Computed values

HSE06 run on tetragonal V₄CrIr₅ in P4/mmm, No. 123 finished: electronic density of states near the Fermi level (within about 0.2 eV) = 0.753 states/eV per atom
r²SCAN+SOC run on hexagonal Au₂Cu₃In (101̄0) surface in P6̄2m, No. 189, 17.0 Å thick layer (remark: doubtful: the cells may differ in a second way, such as a distortion that only some of them made, so their differences needn't come from the stated change) finished: electronic density of states near the Fermi level (within about 0.2 eV) = 0.281 states/eV per atom
PBEsol run on tetragonal La₅PtZn₄ in P4/mmm, No. 123 finished: electronic density of states near the Fermi level (within about 0.2 eV) = 0.961 states/eV per atom, isotropic shear modulus μ (Hill approximation) = 21.51 GPa, E_Hill = 57.48 GPa, C11 = 83.62 GPa, C12 = 49.15 GPa, C13 = 46.35 GPa
HSE06 run on tetragonal Ag₂Sn (100) surface in I4/mmm, No. 139, 5.5 Å thick layer finished: electronic density of states near the Fermi level (within about 0.2 eV) = 0.235 states/eV per atom